Computed values

Calculations on an orthorhombic CaSO₄(001)/orthorhombic InPO₄(001) heterostructure with r2SCAN+rVV10 with HSE06 band edges yield a hole barrier from the film into the substrate of -0.14 eV and an electron barrier from the substrate into the film of 3.55 eV.
With DFT-r2SCAN, we obtain for NiGe(212)/Ge(001) interface with Sb substituted for Ge (0.78×10¹⁴ per cm²) (remark: the contact is strongly strained; the reference site may not be converged; an idealized interface; this method failed its lab check) a segregation energy relative to bulk germanium of -0.98 eV and an interfacial segregation energy relative to bulk NiGe of -0.57 eV.
With r2SCAN+rVV10, we obtain for P-4m2 HgCdTe2(001) [zincblende (100)] on P-3m1 MgBr2(0001) a work of separation W_sep of 0.18 J m-2, a minimum atom–atom distance between film and substrate of 3.48 Å and an interface dipole potential step ΔV of 0.22 eV.
With r2SCAN with HSE06 band edges, we obtain for crystalline Zr₃Hf on an amorphous ZrO₂ substrate, interfacial oxygen 7 nm⁻² (remark: a learned potential made the glass; doubtful) a φBp of 4.30 eV.